Calculated properties

Q: What does rev-vdW-DF2//r²SCAN+rVV10 give for the reaction Ru(tmm)(CO)3 → C7H5O3Ru* + H* (by C-H scission, and then H2O leaves to the gas; Ru(tmm)(CO)3 = tricarbonyl(trimethylenemethane)ruthenium) at a full inhibitor layer of (dimethylamino)trimethylsilane (bound by SiMe3(NMe2) + H* → SiC3H9* + C2H7N; 2.8 per nm²), less one molecule per cell, on wurtzite CoO(0001) with 5.7 bridging OH per nm² (a model of cobalt's native oxide) (1.40 nm² cell) (remark: not checked against measurements; this method nearly closes the oxide's gap)?
A: The transition-state energy relative to the separated reactants is 0.55 eV, the Ea from the adsorbed state is 1.18 eV, the ΔE‡ shift of the TS level by the inhibitor (inhibited − uninhibited, best site on each) is 0.21 eV, the reaction energy before product desorption, relative to the separated reactants is 0.05 eV and the reaction energy from the separated reactants to the separated products is 0.68 eV.

Task: estimate the rev-vdW-DF2//r²SCAN+rVV10 result for the reaction [C6H5O]* + Ru(EtCp)2 → EtCp* + [C6H5O]Ru(EtCp) (Ru(EtCp)2 = bis(ethylcyclopentadienyl)ruthenium) at a full inhibitor layer of phenol (bound by phenol + OH* → C6H5O* + H2O; 4.1 per nm²) on amorphous SiO2 with 4.1 OH per nm² (1.45 nm² cell) (remark: not checked against measurements; from a constrained structure, not a true saddle; one patch of a glass that a learned potential made; the slab has a lower form).
Answer: transition-state energy relative to the separated reactants 4.93 eV and Ea from the adsorbed state 5.73 eV

Q: What does optB88-vdW//r²SCAN+rVV10 give for the reaction HfCp(NMe2)3 → Hf(C5H5)(NMe2)2* + NMe2* (HfCp(NMe2)3 = (cyclopentadienyl)tris(dimethylamido)hafnium) at a full inhibitor layer of (dimethylamino)dimethyl(octyl)silane (bound by SiMe2(nOct)(NMe2) → SiC12H28N* + ½ H2; 1.3 per nm²) on clean copper (111) surface (1.48 nm² supercell) (remark: not checked against measurements; an unconfirmed saddle)?
A: The transition-state energy relative to the separated reactants is 1.43 eV, the Ea from the adsorbed state is 2.43 eV and the ΔE‡ shift of the TS level by the inhibitor (inhibited − uninhibited, best site on each) is 1.83 eV.

Q: What does r²SCAN+rVV10 give for the reaction [C6H17N2Si]* + Ru(acac)3 → acac* + [C6H17N2Si]Ru(acac)2* (Ru(acac)3 = tris(acetylacetonato)ruthenium) at a full inhibitor layer of bis(dimethylamino)dimethylsilane (bound by SiMe2(NMe2)2 → SiC6H17N2* + ½ H2; 1.9 per nm²) on clean ruthenium (0001) surface (1.57 nm² supercell) (remark: not checked against measurements; from a constrained structure, not a true saddle)?
A: The transition-state energy relative to the separated reactants is 2.18 eV and the Ea from the adsorbed state is 3.26 eV.

Task: estimate the optB88-vdW//r²SCAN+rVV10 result for the reaction HfCl4 → HfCl3* + Cl* at a full inhibitor layer of CF3C2H4SH (bound by CF3C2H4SH → C3H4SF3* + ½ H2; 6.1 per nm²) on clean tungsten (110) surface (1.48 nm² supercell) (remark: not checked against measurements; a higher saddle may lie on the way; an inhibitor lifts off the surface, over an unknown barrier; from a constrained structure, not a true saddle; includes a rearrangement of the surface; the inhibitors move aside, over an unknown barrier; the top may be a constrained point on the way into the layer).
Answer: transition-state energy relative to the separated reactants 2.74 eV and ΔE‡ shift of the TS level by the inhibitor (inhibited − uninhibited, best site on each) 5.18 eV

Task: estimate the r²SCAN+rVV10 result for the reaction F* + HfCl4 → Cl* + HfFCl3 at a full inhibitor layer of (dimethylamino)trimethylsilane (bound by SiMe3(NMe2) → SiMe3(NMe2)*; 0.9 per nm²) on a-Al₂O₃ surface covered with fluorine at 7.2 atoms/nm² (1.11 nm² supercell) (remark: not checked against measurements; from a constrained structure, not a true saddle; one patch of a glass that a learned potential made; the slab has a lower form).
Answer: transition-state energy relative to the separated reactants -0.78 eV, Ea from the adsorbed state 0.65 eV and ΔE‡ shift of the TS level by the inhibitor (inhibited − uninhibited, best site on each) -0.04 eV

Q: What does optB88-vdW//r²SCAN+rVV10 give for the reaction Mo(cht)(CO)3 → C10H7MoO3* + H* (by C-H scission, on the surface's metal atoms; Mo(cht)(CO)3 = tricarbonyl(cycloheptatriene)molybdenum) at a full inhibitor layer of 3-hexyne (bound by hexyne → C6H9* + ½ H2; 2.8 per nm²), less one molecule per cell, on clean (100) surface of TiN (1.78 nm² supercell) (remark: not checked against measurements; from a constrained structure, not a true saddle; other bonds change too)?
A: The transition-state energy relative to the separated reactants is 0.33 eV and the ΔE‡ shift of the TS level by the inhibitor (inhibited − uninhibited, best site on each) is 0.78 eV.

Q: What does rev-vdW-DF2//r²SCAN+rVV10 give for the reaction [CH3S]* + HfCl4 → Cl* + [CH3S]HfCl3 at a full inhibitor layer of methanethiol (bound by MeSH + OH* → CH3S* + H2O; 3.3 per nm²), less one molecule per cell, on amorphous HfO2 with 6.7 OH per nm² (1.19 nm² cell) (remark: not checked against measurements; from a constrained structure, not a true saddle; one patch of a glass that a learned potential made; the true top may be higher)?
A: The transition-state energy relative to the separated reactants is -0.63 eV.